r2SCAN+rVV10 predicts that thiophene adsorbed on amorphous SiO2 with 2.1 OSiMe3 and 2.1 OH per nm² (adsorbed without dissociation, 0.69/nm²) (remark: not checked against measurements; one small patch, and a learned potential made the glass; the surface is metastable, as it has a lower form) has an adsorption energy (negative if bound) of -0.49 eV.